formula	space group	method	result
YZrO3	C2	r2SCAN	nearest neighbours (Zr–O) 2.07 Å; nearest neighbours (Y–O) 2.19 Å
AgBr6Na2Y	R3	r2SCAN+rVV10	nearest neighbours (Y–Br) 2.78 Å; nearest neighbours (Ag–Br) 2.80 Å; nearest neighbours (Na–Br) 2.88 Å
AgBr4Na2Rb	Cmcm	r2SCAN+rVV10	nearest neighbours (Ag–Br) 2.65 Å; nearest neighbours (Na–Br) 2.92 Å; nearest neighbours (Rb–Br) 3.35 Å
C13H8CuN7S	P21/m	r2SCAN+rVV10	nearest neighbours (C–H) 1.08 Å; nearest neighbours (C–N) 1.17 Å; nearest neighbours (N–N) 1.31 Å; nearest neighbours (C–C) 1.38 Å; nearest neighbours (C–S) 1.64 Å; nearest neighbours (Cu–N) 1.90 Å
CsKSiSe2S	C2/m	r2SCAN+rVV10	nearest neighbours (Si–S) 2.21 Å; nearest neighbours (Si–Se) 2.21 Å; nearest neighbours (K–Se) 3.25 Å; nearest neighbours (Cs–Se) 3.56 Å
Ga3InPt2	Pmc21	r2SCAN	nearest neighbours (Pt–Ga) 2.52 Å; nearest neighbours (Pt–In) 2.78 Å
Rb2Se6Sm2Zr	C2/m	r2SCAN+rVV10	nearest neighbours (Zr–Se) 2.72 Å; nearest neighbours (Sm–Se) 2.90 Å; nearest neighbours (Rb–Se) 3.39 Å
La4Sb2SnTe	I-4m2	r2SCAN+rVV10	nearest neighbours (La–Sb) 3.22 Å; nearest neighbours (La–Sn) 3.26 Å; nearest neighbours (La–Te) 3.26 Å
(PH4)(HI2)	Cm	r2SCAN+rVV10	nearest neighbours (P–H) 1.39 Å; nearest neighbours (H–I) 1.86 Å
GaRh6V	P4/mmm	r2SCAN	nearest neighbours (Rh–Rh) 2.64 Å; nearest neighbours (V–Rh) 2.64 Å; nearest neighbours (Rh–Ga) 2.68 Å
As2BaSn	I-42d	r2SCAN+rVV10	nearest neighbours (Sn–As) 2.59 Å; nearest neighbours (Ba–As) 3.29 Å
C8H4B2S6	P21/c	r2SCAN+rVV10	nearest neighbours (C–H) 1.08 Å; nearest neighbours (C–C) 1.37 Å; nearest neighbours (B–B) 1.67 Å; nearest neighbours (C–S) 1.71 Å
AsBaCdPSr	Cmc21	r2SCAN+rVV10	nearest neighbours (Cd–P) 2.64 Å; nearest neighbours (Cd–As) 2.84 Å; nearest neighbours (Sr–P) 2.99 Å; nearest neighbours (Ba–P) 3.19 Å
O12RuYb6	R-3	r2SCAN	nearest neighbours (Ru–O) 1.97 Å; nearest neighbours (Yb–O) 2.14 Å
Ta5WAs2	Immm	r2SCAN	nearest neighbours (Ta–As) 2.63 Å; nearest neighbours (Ta–W) 2.78 Å
CeCo4B4	P42/nmc	r2SCAN	nearest neighbours (B–B) 1.75 Å; nearest neighbours (Co–B) 2.07 Å; nearest neighbours (Ce–Co) 2.84 Å
BiCa2NSn	P4/mmm	r2SCAN	nearest neighbours (Sn–N) 2.35 Å; nearest neighbours (Ca–N) 2.48 Å; nearest neighbours (Ca–Bi) 3.41 Å
LiYbNb2O6F	I-4m2	r2SCAN	nearest neighbours (Nb–O) 1.77 Å; nearest neighbours (Li–O) 2.11 Å; nearest neighbours (Nb–F) 2.29 Å; nearest neighbours (Yb–O) 2.56 Å
CsHgPuTe3	P21/m	r2SCAN+rVV10	nearest neighbours (Hg–Te) 2.78 Å; nearest neighbours (Pu–Te) 3.10 Å; nearest neighbours (Cs–Te) 3.77 Å
Au4Cu3Mg	Pmma	r2SCAN	nearest neighbours (Cu–Au) 2.67 Å; nearest neighbours (Mg–Au) 2.74 Å
In6Sr5Y	Immm	r2SCAN	nearest neighbours (Y–In) 3.22 Å; nearest neighbours (In–In) 3.25 Å; nearest neighbours (Sr–In) 3.37 Å
Cl6Cs2HgIn2	P-1	r2SCAN+rVV10	nearest neighbours (In–Cl) 2.42 Å; nearest neighbours (Cs–Cl) 3.46 Å; nearest neighbours (Hg–Cl) 3.48 Å
LaP3Ru4	P4/mmm	r2SCAN	nearest neighbours (Ru–P) 2.28 Å; nearest neighbours (La–P) 3.23 Å
CrIr4CuGa2	P4/mmm	r2SCAN	nearest neighbours (Cr–Ir) 2.59 Å; nearest neighbours (Ir–Ga) 2.59 Å; nearest neighbours (Ir–Cu) 2.60 Å
Th6Mn23-type Fe23Zr6	-	r2SCAN	nearest neighbours (Fe–Fe) 2.40 Å; nearest neighbours (Zr–Fe) 2.87 Å
Pd4Pt	R-3m	r2SCAN	nearest neighbours (Pd–Pd) 2.76 Å; nearest neighbours (Pt–Pt) 2.76 Å
Cl3La5O10Se2	C2/m	r2SCAN	nearest neighbours (Se–O) 1.68 Å; nearest neighbours (La–O) 2.37 Å; nearest neighbours (La–Cl) 2.99 Å
AgF5Tc	C2/c	r2SCAN	nearest neighbours (Tc–F) 1.91 Å; nearest neighbours (Ag–F) 2.32 Å
Br9Cs3Cu2Mn	P-3m1	r2SCAN+U+rVV10	nearest neighbours (Cu–Br) 2.58 Å; nearest neighbours (Mn–Br) 2.65 Å; nearest neighbours (Cs–Br) 3.69 Å
In15Bi4Sb	P4/mmm	r2SCAN+rVV10	nearest neighbours (In–Bi) 3.29 Å; nearest neighbours (In–In) 3.29 Å; nearest neighbours (In–Sb) 3.29 Å
AsCGeSc4	I4mm	r2SCAN	nearest neighbours (Sc–C) 2.17 Å; nearest neighbours (Sc–As) 2.75 Å; nearest neighbours (Sc–Ge) 2.76 Å
CuO7P2Pd	C2	r2SCAN+U	nearest neighbours (P–O) 1.49 Å; nearest neighbours (Cu–O) 1.89 Å; nearest neighbours (Pd–O) 2.02 Å